First-principles data

Within GGA-PBEsol, ScCuOS(101) surface (P4/nmm, No. 129) (6.6 Å thick film) is found to have a surface energy per unit area of 0.5 J/m².
In5N2PAs2(11-20) surface (R3m, No. 160) (5.9 Å thick film) was studied in r²SCAN, where its surface energy per unit area equals 0.6 J/m².
Within r²SCAN, Mg9InSn2 (P4/mmm, No. 123) is found to have a cell parameter a of 4.460 angstrom and a c of 13.35 angstrom.
FeCo6Pd(11-20) surface (P3m1, No. 156) (3.8 Å thick film) was studied in HSE12, where its maximum spin magnetic moment on a single atom equals 3.240 μB.
Cr3Fe2Ir4 (Immm, No. 71) was studied in MACE-MPA-0 (machine-learned potential) (remark: not the ground state), where its mean atomic volume equals 13 Å³ per atom.
Within optB88-vdW, S_Pt^× (next to 4 Se and 2 Te) in ordered PtS0.25Se1.25Te0.5 (Pm, No. 6) (cell size N_atoms = 24) is found to have a D(E) averaged from about 0.4 eV below to about 0.4 eV above E_F of 0.263 states/eV per atom.
LaPtRhGe2(100) surface (P4/nmm, No. 129) (8.5 Å thick film) was studied in BEEF-vdW, where its calculated band gap equals 0.0 eV.
Ba_Ca (6-fold site) in Ca4IrO6 (R-3c, No. 167) (1 in every 16 substituted) was studied in TM (remark: doubtful: it includes the strain energy of another functional's geometry), where its energy of substitution equals 2.0 eV.
Cd3ZnS4 (P3m1) was studied in DFT-LDA, where its calculated largest spacing between adjacent energy levels near the Fermi level equals 0.909 eV and its calculated HOMO-LUMO energy gap ΔE_HL equals 0.909 eV.
Within r²SCAN+SOC, Ga_Si in PtPdSi (P4/nmm, No. 129) (1 in every 8 substituted) is found to have an energy of substitution of -0.1 eV.
Within r²SCAN, C_Ga^× (next to 6 Ga and 6 Mo) in VMo3Ga2C2 (P3m1, No. 156) (relative to the pure elements, supercell of 32 atoms) is found to have an E_f of 3.3 eV.
Within PET-OMat-S (machine-learned potential), BaMg2AuZn(100) surface (I4mm, No. 107) (9.0 Å thick film) is found to have a surface energy per unit area of 0.6 J/m².
La_Ca^× in CaLa2Te3 (P-3m1, No. 164) (cell size N_atoms = 24) was studied in r²SCAN, where its average displacement of first-nearest-neighbor atoms away from the defect site equals 0.046 angstrom and its displacement d_max of the most displaced host atom equals 0.056 angstrom.
ordered AlP0.4Sb0.6(11-20) surface (R3m, No. 160) (8.3 Å thick film) was studied in SCAN, where its VBM depth below vacuum equals 5.3 eV.
YPo (Fm-3m) was studied in r²SCAN, where its D(E) averaged from about 0.4 eV below to about 0.4 eV above E_F equals 0.675 states/eV per atom.
As measured, SiO2 (quartz, P3121) has a band gap of 9.0 eV (approximate). Within LMBJ, alpha-cristobalite silicon(IV) oxide (P41212, No. 92) is found to have a calculated largest spacing between adjacent energy levels near the Fermi level of 9.251 eV and a calculated HOMO-LUMO energy gap ΔE_HL of 9.251 eV.